First-principles data

- ZrMoN2 (space group P-6m2, No. 187): r²SCAN compression modulus 294 GPa
- L12 Pt3Zn: GGA-PBEsol average DOS within approximately ±0.4 eV of the Fermi level 0.762 states/eV per atom, Hill shear modulus 84.76 GPa, modulus of elasticity (Hill average) 228.2 GPa, C11 319.9 GPa, C12 211.3 GPa, C44 114.2 GPa
- CdGeN2 (space group R-3m, No. 166), at the lattice parameters of ZnGeN2: GGA-PBEsol calculated minimum direct band gap 1.694 eV
- ZnHg3Se4 (space group P-43m): HSE (remark: doubtful: it includes the strain energy of another functional's geometry) mixing enthalpy with respect to F-43m ZnSe and F-43m HgSe 14.88 meV/atom